Simulation summary

Crystal & Space group & Case & Theory & Remark & Result \\
\hline
corundum (aluminium oxide) & - & Na$_\text{Al}$ center, charge +1, spin 3/2, about C3 symmetry, nucleus: Al with 6 O at 1.81 to 2.03 Å, 1.88 Å from the atom with the most spin, mean of 3 alike & DD-PBE0 on HSE06 geometries & the ground state is unsure & ²⁷Al C$_{Q}$ -4.97 MHz; Voronoi spin population of the atom -0.009 electrons \\
2H-aluminium nitride & - & Au$_\text{Al}$ center, charge -1, spin 1/2, about C3v symmetry, nucleus: Al with 4 N at 1.84 to 1.91 Å, 3.09 Å from the atom with the most spin, mean of 3 alike & DD-PBE0 on HSE06 geometries & - & ²⁷Al C$_{Q}$ -3.10 MHz; Voronoi spin population of the atom 0.004 electrons \\
wurtzite gallium(III) nitride & - & Ca$_\text{Ga}$–Al$_\text{Ga}$ pair, charge 0, spin 1/2, about C1 symmetry, nucleus: Al with 4 N at 1.84 to 1.91 Å, part of the defect, 5.34 Å from the atom with the most spin & hybrid DFT (HSE06) & - & ²⁷Al C$_{Q}$ -3.81 MHz; asymmetry of the EFG tensor 0.69; Voronoi spin population of the atom 0.000 electrons \\
alpha-quartz GeO2 & P3121 & Al on Ge's site, charge 0, spin 1/2, about C1 symmetry, nucleus: Al with 4 O at 1.70 to 1.87 Å, part of the defect, 1.87 Å from the atom with the most spin & DD-PBE0 on HSE06 geometries & HSE06, which gave the structure, may spread the hole too far & ²⁷Al C$_{Q}$ 16.3 MHz; Voronoi spin population of the atom -0.010 electrons \\